Simulation summary

Tl3ScPu2S6 (space group C2/m, #12) by r²SCAN+rVV10 -> largest sphere-integrated spin magnetic moment 4.70 Bohr magnetons
Ba4ZrRu3O12 (space group R-3m) by r²SCAN shifted to the HSE06 gap -> calculated blueshift of the absorption onset from the bandgap 0.07 eV, E_onset (direct absorption, α = 10/μm) 1.45 eV, direct absorption coefficient at 589 nm 6.4 per μm, theoretical maximum power conversion efficiency of a 0.5 μm thick solar cell from direct absorption 31.3 %
C10H10Cl4MnN2 (space group C2/c, #15) by r²SCAN+rVV10 -> electric field gradient Vzz at N 1.64 ×10²¹ V/m², EFG asymmetry parameter η at the N site 0.22, magnitude of the N quadrupole coupling constant 0.808 MHz, highest pure quadrupole resonance frequency of nitrogen 0.650 MHz, electric field gradient Vzz at Mn 1.68 ×10²¹ V/m², EFG asymmetry parameter η at the Mn site 0.39
La3FeBi (space group Pm-3m, #221) by r²SCAN+rVV10 -> calculated band gap with SOC 0.00 eV
CrCm2N4 (space group Pnma) by DFT (r2SCAN) -> ΔEf -1.19 eV atom⁻¹
Ca3Zn3Al8 (space group Immm, #71) by DFT (r2SCAN) -> free-carrier plasma energy without interband screening 4.37 eV, minimum unscreened ħω_p over polarizations 3.64 eV, position of the lowest plasmon resonance 13.29 eV, plasmonic FOM (−Re ε/Im ε) at 633 nm 0.09, solar absorptance αs (opaque) 34 %, luminous transmittance T_lum for a 10 nm thin film 14 %
RbFeOsP2 (space group I-4m2) by DFT (r2SCAN) -> magnitude of ms(Fe) with SOC 2.05 Bohr magnetons
BaSnSiSe4 (space group P21/m) by r²SCAN+rVV10 shifted to the HSE06 gap -> refractive index in the long-wavelength limit 2.67, clamped-ion dielectric permittivity ε(∞) 7.13, real refractive index (589 nm) 2.93, static electronic birefringence 0.056, birefringence at 589 nm 0.069, E_onset (direct absorption, α = 1/μm) 2.71 eV
ordered Rb0.5Li0.5AcS2 (space group Cmcm, #63) by hybrid DFT (HSE06) -> calculated Eg 3.07 eV
TlLaTiO4 (space group P4/nmm, #129) by hybrid DFT (HSE06) -> calculated direct gap Eg^dir 3.57 eV, calculated band gap with SOC 3.36 eV, calculated SOC-corrected minimum direct gap 3.38 eV
ScHf2Sn (space group Cmcm, #63) by DFT (r2SCAN) -> ΔEf -0.44 eV atom⁻¹
Sc3BiPO (space group P21/m, #11) by DFT (r2SCAN) -> perceptual lightness L* 69, color coordinate a* -3, CIELAB b* (+ yellow, − blue) 0.00, CIELAB chroma C* 3